Computed values

Formula  Space group  Case  Method  Remark  Result
triclinic C3H3N7O3  P-1  -  HSE06+D3(BJ)  doubtful: it includes the strain energy of another functional's geometry  heat of formation 0.1 eV per atom
orthorhombic N3I  Cmc21  at 4 GPa  HSE06+D3  -  calculated energy band gap 2.5 eV
hexagonal Ru-Ni compound Ru9Ni  P-6m2  -  HSE06  doubtful: it includes the strain energy of another functional's geometry  heat of formation 0.1 eV per atom
tetragonal Ru-Ni-Al compound Ru2NiAl3  P4/mmm  -  PBEsol  -  volume per atom 13 A^3/atom
rhombohedral AsTe2  R-3m  constrained to the AsSe2 lattice  r2SCAN+D3(BJ)  -  DOS within ~0.2 eV of EF 0.524 states/eV per atom
trigonal indium gallium nitride In3GaN4  P3m1  -  r2SCAN  -  a-axis length 3.459 Å; c 11.26 Å; crystal density 6.691 g/cm3; avg. NN distance rNN 2.077 Å
Ir3CuZn4  Cmmm  -  r2SCAN  -  crystal density 13.96 g/cm3; avg. NN distance rNN 2.570 Å
triclinic AlSeF  P-1  constrained to the AlTeF lattice  DD-RSH-CAM  -  calculated energy band gap 4.7 eV
LuNi3Si2  P6/mmm  +1.5% biaxial strain in the (0001) plane  r2SCAN  -  volume per atom 14 A^3/atom
rhombohedral Mg7S5Se2  R-3m  under biaxial strain of -1.6% in the (0001) plane  r2SCAN  -  volume per atom 18 A^3/atom
hexagonal Zr-Rh-Ga compound ZrRhGa  P63/mmc  -  HISS  -  calculated energy band gap 0.0 eV
orthorhombic Ta-Cu compound TaCu3  Pmmn  -  HSE06  -  calculated energy band gap 0.0 eV